Computed values

Formula & Space group & Method & Result \\
\hline
NbMnRh14 & P4/mmm & DFT (r2SCAN) & largest spin moment within a sphere 3.79 μB \\
La4FeSn & P-1 & DFT (r2SCAN) & largest spin moment within a sphere 2.63 μB \\
Li4Co3Sn3Sb2O16 & Cm & r2SCAN+U & largest spin moment within a sphere 2.58 μB \\
LiZnFeF$_6$ & P321, #150 & r2SCAN+U & largest spin moment within a sphere 4.09 μB \\
Sr$_3$Fe$_2$O$_8$ & R$\bar{3}$m, #166 & r2SCAN+U & largest spin moment within a sphere 2.37 μB \\
Ba$_2$RhIr$_3$O$_{12}$ & C2, #5 & DFT (r2SCAN) & largest spin moment within a sphere 0.37 μB \\
Li$_3$MnU$_2$Se$_6$ & C2/m, #12 & DFT (r2SCAN) & largest spin moment within a sphere 4.47 μB \\
LaMn5Ge3 & Cmcm & DFT (r2SCAN) & largest spin moment within a sphere 3.63 μB; best other order less best altermagnet -4.7 meV per magnetic atom \\
Cr$_2$MnAuN & Pmm2, #25 & DFT (r2SCAN) & largest spin moment within a sphere 3.36 μB \\
Ni$_2$NbBO$_6$ & Pnma, #62 & r2SCAN+U & largest spin moment within a sphere 1.69 μB; mean spin splitting in the top 1 eV of filled states 0.011 eV; mean spin splitting in the bottom 1 eV of empty states 0.008 eV; best other order less best altermagnet 1.5 meV per magnetic atom \\
K$_2$Y$_2$NpS$_6$ & C2/m, #12 & r2SCAN+rVV10 & largest spin moment within a sphere 2.93 μB \\
LiAgCo$_2$F$_8$ & Cmmm, #65 & r2SCAN+U & largest spin moment within a sphere 3.01 μB \\
CoTe6O13 & P-1 & r2SCAN+U & largest spin moment within a sphere 2.62 μB \\
NiP3O9 & P-1 & r2SCAN+U & largest spin moment within a sphere 1.79 μB \\
CoNb$_2$Se$_6$ & C2/m, #12 & r2SCAN+rVV10 & largest spin moment within a sphere 1.28 μB \\
Li$_2$RuBr$_6$ & P$\bar{3}$1m, #162 & r2SCAN+rVV10 & largest spin moment within a sphere 1.39 μB \\
Ti$_7$Ga$_3$ & C2/m, #12 & DFT (r2SCAN) & largest spin moment within a sphere 0.81 μB \\
MoFeAs & Pnma & DFT (r2SCAN) & largest spin moment within a sphere 1.69 μB; best other order less best altermagnet -9.1 meV per magnetic atom \\
Li$_5$MoBr$_8$ & Cmmm, #65 & r2SCAN+U & largest spin moment within a sphere 2.34 μB \\
Ba$_3$Ir$_2$NbO$_9$ & P6$_3$/mmc, #194 & DFT (r2SCAN) & largest spin moment within a sphere 0.28 μB \\
Sc$_3$Fe$_2$Ge$_3$ & Cmcm, #63 & DFT (r2SCAN) & largest spin moment within a sphere 2.32 μB; best other order less best altermagnet -61 meV per magnetic atom \\
AgCuF$_5$ & P$\bar{1}$, #2 & r2SCAN+U & largest spin moment within a sphere 0.83 μB \\
UPb2Tl3S6 & C2/m & r2SCAN+rVV10 & largest spin moment within a sphere 1.22 μB \\
Na3MnRh3S8 & R-3m & DFT (r2SCAN) & largest spin moment within a sphere 3.12 μB \\